Simulation summary

According to ωB97M-V//r2SCAN+rVV10, the etch step (*N)2(*NH)SiF + HF(g) → (*N)2SiF2···*NH2 (HF adding across the Si-N back bond (to *NH), with a neighbouring group of the surface as the proton's relay) on β-Si3N4(0001) terminated with 6.0 NH2/nm² and 6.0 NH/nm² (1.50 nm² cell) (remark: not checked against measurements; other bonds change too) has a reaction energy with the separated reactants as the zero of energy of 0.21 eV.
At the rev-vdW-DF2 level, the dissociation step *CCCHCO → *CHCC + *CO on the (100) facet of Rh shows a stretched C–C distance of the dissociating bond in the transition state of 1.87 Å, an absolute value of the transition-state imaginary frequency, frozen slab of 426 cm⁻¹, a Bader charge on the adsorbate in the transition state (net) of -0.83 e and a ΔE_ZPE‡ for the forward reaction of -0.06 eV.
At the r2SCAN+rVV10 level, a free-standing (-111) film of 6 cation layers cut from monoclinic (P21/c) ZrO2 (with 2 H2O taken up on each face, doped with 1 Si for Zr per 44 Å² cell, dopants in the middle layers) (remark: not checked against measurements) shows a mean change on doping in the bond vectors of cation layer 1, counted from the surface, mean of both faces of 0.06 Å, a mean change on doping in the bond vectors of cation layer 2, counted from the surface, mean of both faces of 0.11 Å and a mean change on doping in the bond vectors of cation layer 3, counted from the surface, mean of both faces of 0.30 Å.
At the r2SCAN meta-GGA level, As migration by the vacancy mechanism in zinc-blende GaP [F-43m] (path: the lowest for long-range travel, on P's site, paired with a vacancy of P, charge -1) (remark: a rival form or path lies close; it may have changed its form; not checked against measurements) shows an activation energy for migration in the most favorable orientation, (001) biaxial strain of -2% of 2.678 eV.
According to HSE06 on r2SCAN geometries, an In atom (bonded to 5 O at 2.07 to 2.21 Å) in amorphous In-Zn-O with In:Zn = 5:1 (defect-free, quenched sample 7) (remark: such values missed their lab check, which had only other elements; a learned potential made the glass) has an indium-115 quadrupolar coupling C_Q of 210 MHz.
At the r2SCAN+rVV10//rev-vdW-DF2 level, the reaction MoH2Cp2* → MoH2(cyclo[CCHCHCHCH])(Cp)* + H* on Mo(321) precovered with 6.6 CO per nm² (1.67 nm² cell) (remark: the same calculation in rev-vdW-DF2 missed its lab check on clean surfaces' barriers; an adsorbate's ring lies on the surface, and has nearly left its metal; the barrier may be too low, as DFT didn't follow the whole path; DFT didn't follow the whole path) shows a reaction barrier measured from the adsorbed reactant of 0.44 eV.
According to ωB97X-D3(BJ), the gas-phase abstraction reaction between Rh(Me-amd)(CO)2 and oxygen atoms producing Rh(CH3NC(CH2)NCH3)(CO)2 plus OH (Me-amd: N,N'-dimethylacetamidinate) has a S(products) − S(reactants) at 298 K and 1 bar of 20.6 J/(mol K) and a change in zero-point energy on reaction of -13.6 kJ mol⁻¹.
According to rev-vdW-DF2, an ordered monolayer of C6H6O (R-OH → RO* + H*, R = phenyl, H* on a surface anion) on adsorbate-free hexagonal-phase La2O3(0001) (3.74 molecules per nm², 2 per cell) (remark: includes a rearrangement of the surface) has a mean number of adsorbate–substrate bonds of 5 per molecule, an average adsorbate–substrate bond length d(O–La) of 2.70 Å and an average adsorbate–substrate bond length d(C–La) of 3.27 Å.